Simulation summary

- tetragonal Cr1 N2 Na1 (I-42d), (001) biaxial strain, ε = +0.8%: AM05 magnetization M 0.21 μB/atom
- tetragonal Ba1 La2 Ni2 O7 (I4/mmm): r²SCAN magnetization M 0.17 μB/atom